Compound  Symmetry  System  Theory  Energy difference ΔE with respect to the P$\bar{6}$m2 phase [meV/atom]
AlN  P-6m2  started as WC type  rVV10  445.6